Relaxed structures from a DFT study of Mg on Al's site at the As core of the 30° Shockley partial in AlAs (F-43m)

They can include metastable forms and reference structures, such as a clean host or a free molecule. Learned potentials proposed many of the starting structures, and made any amorphous part.

The defect in the dipole's cell (Al287As288Mg, charge +1), relaxed in r2SCAN:
576
Lattice="21.4726 -19.6914 0.9582 20.3661 19.6914 -0.876 0 0 16.0645" pbc="T T T"
As 12.512 9.425 -0.381
Al 14.849 10.226 -0.259
Al 28.768 10.239 -0.309
As 17.213 6.139 -0.206
As 24.182 6.134 -0.168
Al 19.533 6.95 -0.172
Al 26.487 6.958 -0.226
As 19.511 9.409 -0.19
As 26.463 9.408 -0.232
Al 21.829 10.224 -0.183
As 14.876 12.695 -0.239
As 21.833 12.682 -0.152
Al 17.211 13.505 -0.162
Al 24.147 13.502 -0.179
As 21.941 2.855 -0.083
Al 17.267 3.68 -0.137
Al 24.243 3.68 -0.109
As 17.273 15.97 -0.078
As 24.17 15.958 -0.107
Al 19.612 16.804 -0.052
Al 15.225 0.391 0.022
Al 22.071 0.401 0.049
As 13.019 -0.484 0.089
As 19.767 -0.415 0.061
As 17.592 -3.686 0.209
Al 19.899 -2.869 0.174
Al 26.914 -2.872 0.237
Al 13.023 -2.904 0.274
As 29.339 -6.953 0.386
As 31.688 -3.61 0.375
Al 10.746 -6.294 0.468
Al 31.668 -6.109 0.476
As 10.784 -3.891 0.478
As 8.404 -7.016 0.596
Al 6.106 -2.894 0.712
Al 34.052 -2.901 0.776
As 6.123 -0.423 0.833
Al 3.896 0.446 0.941
As 34.324 -0.429 1.099
As 41.269 -0.423 1.056
Al 38.978 0.418 1.113
As 4.232 2.887 1.196
Al 6.603 3.674 1.269
Al 34.607 3.787 1.43
As 6.654 6.141 1.369
Al 32.258 0.671 1.521
As 34.595 6.219 1.494
Al 9 6.935 1.549
As 11.402 2.935 1.602
As 32.281 3.046 1.642
Al 11.344 10.253 1.609
As 13.715 6.161 1.703
Al 29.951 7.011 1.665
As 29.942 9.45 1.683
As 9.585 -0.62 1.78
Al 13.722 3.698 1.76
Al 27.692 3.709 1.827
As 20.7 6.131 1.845
As 27.658 6.157 1.78
Al 23.012 6.949 1.837
Al 16.039 6.962 1.788
As 16.025 9.424 1.762
As 22.987 9.404 1.822
Al 18.351 10.229 1.816
Al 25.299 10.22 1.784
As 18.366 12.691 1.847
As 25.293 12.67 1.812
As 18.449 2.857 1.893
As 25.411 2.86 1.907
Al 20.76 3.675 1.91
Al 20.69 13.508 1.866
As 20.741 15.969 1.947
Al 23.064 16.804 1.928
Al 25.57 0.408 2.036
As 16.295 -0.414 2.111
As 23.272 -0.421 2.059
As 30.195 -0.408 2.052
Al 18.593 0.403 2.064
Mg 11.855 0.47 2.134
As 18.764 -16.814 2.191
Al 21.087 -15.982 2.157
As 21.148 -13.523 2.239
Al 23.476 -12.706 2.25
As 21.085 -3.689 2.189
Al 16.428 -2.867 2.218
Al 23.399 -2.877 2.195
Al 16.547 -12.675 2.294
As 16.538 -10.229 2.328
As 23.496 -10.244 2.282
Al 18.853 -9.413 2.283
Al 25.825 -9.432 2.326
As 18.827 -6.96 2.271
As 25.819 -6.966 2.302
Al 21.143 -6.146 2.254
As 14.133 -3.703 2.318
As 28.117 -3.679 2.286
Al 30.451 -2.874 2.337
Al 14.182 -6.152 2.353
Al 28.147 -6.151 2.372
Al 9.55 -2.993 2.392
As 30.491 -10.274 2.468
Al 11.896 -9.441 2.462
As 11.882 -7.001 2.498
As 32.836 -6.951 2.517
Al 7.235 -6.209 2.614
Al 35.18 -6.174 2.718
As 7.247 -3.77 2.669
Al 7.505 0.381 2.712
As 35.23 -3.698 2.798
Al 37.588 -2.893 2.891
As 2.837 -0.424 2.966
Al 0.552 0.419 3.021
As 37.764 -0.425 3.09
Al 35.501 0.468 3.146
As 7.816 2.807 3.257
As 35.675 2.907 3.425
Al 33.443 7.004 3.531
Al 10.189 3.608 3.564
As 10.169 6.095 3.597
As 12.511 9.417 3.641
Al 31.085 3.799 3.676
As 31.119 6.225 3.663
Al 12.506 6.934 3.688
Al 28.775 10.251 3.701
As 14.919 2.84 3.812
As 28.842 2.895 3.85
As 17.205 6.126 3.81
As 24.184 6.138 3.845
Al 19.527 6.943 3.847
Al 26.487 6.969 3.791
As 19.511 9.405 3.827
As 26.468 9.419 3.783
Al 14.844 10.229 3.758
Al 21.831 10.225 3.834
As 14.866 12.702 3.781
Al 24.163 13.509 3.836
As 21.941 2.856 3.927
Al 17.248 3.662 3.877
Al 24.239 3.685 3.906
As 21.845 12.686 3.864
Al 17.203 13.506 3.854
As 17.256 15.971 3.939
As 24.217 15.972 3.909
Al 22.09 0.403 4.047
Al 28.995 0.459 4.032
Al 19.593 16.8 3.964
As 19.798 -0.421 4.062
As 26.729 -0.424 4.075
Al 15.072 0.382 4.113
As 22.223 -16.812 4.16
Al 17.636 -15.972 4.214
Al 24.559 -15.985 4.171
As 17.608 -3.697 4.219
As 24.584 -3.694 4.224
Al 19.911 -2.875 4.188
As 17.675 -13.516 4.291
As 24.628 -13.525 4.261
Al 19.997 -12.696 4.255
Al 26.965 -12.717 4.326
As 20.006 -10.239 4.288
As 26.994 -10.248 4.347
Al 15.379 -9.424 4.348
Al 22.329 -9.424 4.286
As 15.355 -6.978 4.343
As 22.311 -6.965 4.27
Al 24.635 -6.156 4.296
Al 17.662 -6.15 4.281
Al 12.977 -2.899 4.348
Al 26.905 -2.881 4.264
As 12.796 -0.493 4.313
As 13.07 -10.254 4.437
As 29.336 -6.955 4.407
As 31.687 -3.621 4.413
Al 29.327 -9.436 4.454
Al 10.689 -6.137 4.489
Al 31.668 -6.12 4.5
As 10.647 -3.659 4.497
As 8.395 -6.995 4.608
Al 6.178 -2.902 4.719
Al 34.049 -2.893 4.807
As 6.431 -0.437 4.809
Al 4.1 0.409 4.935
As 34.298 -0.418 5.127
As 41.194 -0.425 5.073
Al 38.907 0.422 5.133
As 4.267 2.868 5.204
Al 6.623 3.666 5.255
As 6.662 6.135 5.374
Al 34.597 3.783 5.475
As 34.591 6.216 5.528
Al 9 6.939 5.565
Al 11.345 10.253 5.627
Al 32.246 0.672 5.672
As 11.392 2.769 5.683
As 32.268 3.05 5.681
As 13.69 6.111 5.723
Al 29.943 7.017 5.686
As 29.938 9.453 5.691
Al 13.729 3.638 5.795
As 27.651 6.162 5.795
Al 16.021 6.936 5.802
As 16.015 9.404 5.774
As 22.989 9.403 5.839
Al 18.344 10.22 5.83
Al 25.301 10.22 5.802
As 25.295 12.671 5.834
As 18.456 2.858 5.903
As 25.396 2.86 5.922
Al 20.767 3.675 5.924
Al 27.675 3.715 5.861
As 20.705 6.132 5.861
Al 23.017 6.949 5.854
As 18.364 12.684 5.857
Al 20.689 13.506 5.877
Al 23.067 16.807 5.928
As 20.744 15.968 5.951
As 16.354 -0.427 6.077
As 23.24 -0.426 6.076
As 30.169 -0.419 6.077
Al 18.636 0.405 6.055
Al 25.527 0.408 6.056
As 18.747 -16.814 6.211
Al 21.074 -15.982 6.175
As 21.08 -3.694 6.21
Al 16.444 -2.881 6.222
Al 23.391 -2.88 6.213
As 21.14 -13.524 6.256
Al 16.543 -12.678 6.318
Al 23.467 -12.702 6.267
As 23.491 -10.242 6.297
Al 18.85 -9.417 6.303
Al 25.821 -9.434 6.345
As 18.823 -6.963 6.292
As 25.815 -6.968 6.319
Al 21.139 -6.15 6.273
As 14.159 -3.747 6.319
As 28.108 -3.683 6.308
Al 11.701 0.37 6.309
As 16.534 -10.23 6.351
Al 11.894 -9.449 6.446
As 11.884 -7.01 6.443
Al 14.195 -6.188 6.365
Al 28.142 -6.155 6.394
Al 30.442 -2.881 6.375
As 30.491 -10.273 6.487
As 32.835 -6.954 6.54
Al 7.238 -6.214 6.64
Al 9.55 -3.011 6.63
Al 35.175 -6.161 6.74
As 7.238 -3.771 6.721
As 35.217 -3.684 6.832
Al 37.578 -2.888 6.913
As 2.859 -0.416 6.906
Al 7.382 0.43 6.948
Al 0.565 0.419 6.982
As 37.728 -0.421 7.124
Al 35.446 0.452 7.243
As 9.557 -0.607 7.266
As 7.782 2.854 7.292
As 35.662 2.898 7.462
Al 10.174 3.596 7.615
As 10.171 6.081 7.603
Al 33.428 7.023 7.559
Al 31.077 3.809 7.722
As 31.106 6.239 7.678
Al 12.505 6.93 7.705
As 12.511 9.411 7.656
Al 28.769 10.238 7.718
As 14.963 2.851 7.838
As 17.213 6.137 7.825
Al 26.487 6.96 7.816
As 19.511 9.407 7.842
As 26.463 9.41 7.802
Al 14.845 10.224 7.77
As 14.872 12.695 7.789
As 21.94 2.854 7.948
As 28.832 2.893 7.86
Al 17.279 3.679 7.894
Al 24.241 3.68 7.933
As 24.183 6.134 7.864
Al 19.534 6.948 7.861
Al 21.83 10.223 7.85
As 21.834 12.682 7.88
Al 17.208 13.505 7.866
Al 24.15 13.5 7.852
As 17.271 15.97 7.946
As 24.173 15.958 7.924
Al 28.948 0.45 8.038
Al 19.608 16.804 7.974
As 19.777 -0.419 8.095
As 26.686 -0.424 8.072
Al 15.248 0.408 8.084
Al 22.077 0.4 8.078
As 22.228 -16.814 8.165
Al 17.618 -15.979 8.238
Al 24.566 -15.989 8.173
As 17.6 -3.694 8.243
As 24.577 -3.699 8.239
Al 19.906 -2.874 8.208
As 13.007 -0.467 8.213
As 17.672 -13.523 8.311
As 24.628 -13.529 8.268
Al 19.992 -12.701 8.274
Al 26.967 -12.728 8.335
As 20.006 -10.244 8.305
Al 22.326 -9.428 8.304
As 22.31 -6.97 8.286
Al 24.63 -6.158 8.313
Al 17.657 -6.149 8.302
Al 13.027 -2.928 8.331
Al 26.892 -2.875 8.282
As 26.993 -10.257 8.361
Al 15.372 -9.425 8.373
As 15.348 -6.977 8.374
As 29.335 -6.958 8.425
As 31.69 -3.619 8.436
As 13.051 -10.223 8.457
Al 29.325 -9.438 8.471
Al 10.749 -6.304 8.499
Al 31.665 -6.112 8.519
As 10.784 -3.896 8.508
As 8.405 -7.015 8.624
Al 6.109 -2.901 8.739
Al 34.044 -2.828 8.841
As 6.152 -0.429 8.871
Al 3.914 0.441 8.974
As 41.256 -0.422 9.07
Al 38.959 0.415 9.125
As 34.178 -0.367 9.192
As 4.238 2.884 9.228
Al 6.604 3.678 9.296
As 6.653 6.142 9.4
Al 34.542 3.768 9.501
As 34.588 6.208 9.539
Al 9.002 6.923 9.581
Al 11.344 10.25 9.642
As 11.436 2.814 9.689
As 32.235 3.028 9.678
As 13.703 6.132 9.738
Al 29.944 7.028 9.706
As 29.939 9.464 9.713
As 9.598 -0.616 9.796
Al 13.761 3.668 9.812
As 27.658 6.153 9.816
Al 16.033 6.946 9.819
As 16.019 9.411 9.79
Al 18.347 10.224 9.847
Al 25.304 10.225 9.819
As 25.299 12.678 9.845
As 18.457 2.859 9.928
As 25.413 2.861 9.946
Al 20.77 3.675 9.946
Al 27.704 3.7 9.895
As 20.704 6.132 9.879
Al 23.018 6.95 9.873
As 22.991 9.406 9.856
As 18.364 12.687 9.875
Al 20.688 13.507 9.896
As 30.074 -0.434 10.013
As 20.74 15.969 9.974
Al 23.063 16.804 9.958
As 16.32 -0.417 10.148
As 23.257 -0.425 10.095
Al 11.79 0.401 10.114
Al 18.619 0.406 10.1
Al 25.546 0.407 10.082
As 18.756 -16.818 10.221
Al 21.079 -15.986 10.186
As 21.084 -3.696 10.223
Al 23.395 -2.88 10.23
As 21.143 -13.528 10.27
Al 16.536 -12.686 10.334
Al 23.469 -12.71 10.281
As 23.489 -10.249 10.313
Al 18.851 -9.421 10.317
As 18.828 -6.967 10.304
As 25.808 -6.975 10.334
Al 21.142 -6.151 10.288
As 28.09 -3.694 10.321
Al 16.444 -2.872 10.252
Al 32.203 0.676 10.333
As 16.538 -10.239 10.363
Al 25.817 -9.438 10.358
Al 14.188 -6.164 10.39
Al 28.132 -6.156 10.406
As 14.148 -3.71 10.358
Al 9.571 -3.015 10.436
Al 30.408 -2.847 10.365
As 30.493 -10.284 10.5
Al 11.896 -9.439 10.499
As 11.884 -6.998 10.533
As 32.839 -6.955 10.552
Al 7.243 -6.203 10.645
Al 35.181 -6.168 10.746
As 7.256 -3.755 10.701
As 35.24 -3.699 10.823
Al 7.498 0.411 10.766
Al 37.596 -2.889 10.919
As 2.838 -0.424 10.989
Al 0.551 0.42 11.036
As 37.806 -0.431 11.111
Al 35.516 0.389 11.185
As 7.818 2.823 11.292
As 35.667 2.863 11.455
Al 10.195 3.582 11.639
As 10.177 6.073 11.618
Al 33.434 7.012 11.567
Al 31.136 3.839 11.721
As 31.105 6.265 11.7
Al 12.508 6.928 11.725
As 12.511 9.41 11.672
Al 28.777 10.257 11.737
As 17.208 6.131 11.844
Al 26.494 6.969 11.828
As 26.471 9.421 11.817
Al 14.845 10.223 11.787
As 14.87 12.693 11.804
As 14.941 2.852 11.864
As 28.889 2.866 11.881
Al 17.269 3.669 11.917
Al 24.249 3.683 11.946
As 24.19 6.139 11.88
Al 19.531 6.947 11.879
As 19.512 9.408 11.858
Al 21.832 10.228 11.866
As 21.845 12.69 11.895
Al 17.204 13.503 11.885
Al 24.164 13.513 11.869
As 24.217 15.976 11.94
As 21.949 2.858 11.965
As 17.261 15.966 11.967
Al 19.595 16.8 11.993
As 19.815 -0.421 12.099
As 26.701 -0.422 12.116
Al 15.083 0.401 12.119
Al 22.104 0.405 12.092
Al 28.993 0.395 12.059
As 22.222 -16.812 12.186
Al 17.609 -15.986 12.243
Al 24.558 -15.985 12.2
Al 19.918 -2.875 12.223
As 12.744 -0.423 12.238
As 17.674 -13.527 12.324
As 24.627 -13.525 12.29
Al 19.992 -12.702 12.287
As 20.005 -10.244 12.322
Al 22.326 -9.428 12.319
As 22.309 -6.969 12.305
Al 17.669 -6.151 12.314
Al 24.631 -6.159 12.33
As 17.617 -3.699 12.255
As 24.576 -3.699 12.259
Al 12.963 -2.876 12.35
Al 26.891 -2.873 12.297
Al 26.962 -12.713 12.356
As 26.994 -10.244 12.376
Al 15.383 -9.427 12.381
As 15.364 -6.982 12.376
As 29.342 -6.946 12.432
As 31.705 -3.592 12.425
As 13.073 -10.246 12.472
Al 29.327 -9.426 12.478
Al 10.693 -6.136 12.526
Al 31.67 -6.09 12.523
As 10.648 -3.653 12.543
As 8.397 -6.987 12.644
Al 6.178 -2.896 12.756
Al 34.086 -2.863 12.833
As 6.427 -0.431 12.846
Al 32.291 0.676 12.933
Al 4.09 0.412 12.965
As 41.218 -0.427 13.098
Al 38.938 0.418 13.15
As 34.43 -0.445 13.228
As 4.263 2.87 13.235
Al 6.616 3.673 13.3
As 6.66 6.142 13.402
Al 34.579 3.777 13.484
As 34.602 6.215 13.551
Al 8.997 6.952 13.578
As 11.387 2.784 13.735
As 32.294 3.006 13.693
Al 29.944 7.029 13.721
As 29.938 9.464 13.732
Al 11.344 10.261 13.652
Al 13.73 3.642 13.844
As 13.69 6.115 13.76
As 27.659 6.152 13.828
Al 16.023 6.938 13.837
As 16.015 9.405 13.807
Al 25.302 10.222 13.834
As 18.461 2.861 13.942
Al 27.708 3.698 13.867
As 20.706 6.134 13.893
Al 23.018 6.951 13.885
As 22.99 9.406 13.871
Al 18.344 10.221 13.863
As 18.364 12.685 13.891
As 25.294 12.673 13.866
Al 20.688 13.507 13.91
As 25.417 2.861 13.96
Al 20.771 3.678 13.959
As 20.742 15.969 13.985
Al 23.064 16.809 13.962
As 16.354 -0.422 14.082
As 23.255 -0.422 14.128
As 30.307 -0.356 14.062
Al 18.636 0.407 14.075
Al 25.548 0.408 14.105
As 18.753 -16.815 14.232
Al 21.075 -15.981 14.202
As 21.083 -3.691 14.247
Al 16.439 -2.876 14.246
Al 23.395 -2.877 14.249
As 21.144 -13.522 14.286
Al 16.545 -12.675 14.346
Al 23.47 -12.699 14.298
As 23.495 -10.239 14.329
Al 18.854 -9.414 14.336
As 18.827 -6.96 14.327
As 25.822 -6.962 14.35
Al 21.142 -6.148 14.308
As 14.15 -3.732 14.322
As 28.126 -3.67 14.327
Al 11.667 0.378 14.337
As 16.54 -10.228 14.384
Al 25.825 -9.428 14.376
Al 14.194 -6.174 14.38
Al 28.15 -6.14 14.417
Al 30.447 -2.805 14.359
As 30.491 -10.262 14.504
Al 11.895 -9.442 14.478
As 11.886 -7.004 14.478
As 32.837 -6.946 14.561
Al 7.237 -6.212 14.677
Al 9.54 -2.998 14.68
Al 35.184 -6.178 14.767
As 7.233 -3.77 14.757
As 35.242 -3.712 14.848
Al 37.595 -2.891 14.945
As 2.851 -0.415 14.937
Al 0.561 0.421 15.016
Al 7.377 0.437 14.99
As 37.817 -0.431 15.166
Al 35.556 0.451 15.207
As 9.537 -0.606 15.315
As 7.782 2.866 15.324
As 35.69 2.898 15.466
As 10.159 6.132 15.613
Al 33.436 7.028 15.57
Al 10.166 3.66 15.653
Al 31.116 3.796 15.68
As 31.121 6.23 15.707
Al 12.504 6.946 15.738
As 14.957 2.849 15.877
As 28.866 2.895 15.891
Al 29.048 0.453 16.01
As 26.765 -0.415 16.115
As 22.226 -16.811 16.196
Al 24.564 -15.986 16.207
Al 17.637 -15.973 16.262
As 17.683 -13.517 16.339
As 24.631 -13.525 16.299
Al 20 -12.696 16.305
As 20.012 -10.238 16.338
Al 22.333 -9.422 16.336
As 22.318 -6.963 16.32
Al 24.64 -6.151 16.344
Al 17.653 -6.141 16.331
As 24.593 -3.69 16.272
Al 26.971 -12.725 16.369
As 26.997 -10.253 16.393
Al 15.372 -9.413 16.398
As 15.343 -6.964 16.398
As 13.053 -10.219 16.487
Al 29.329 -9.435 16.498
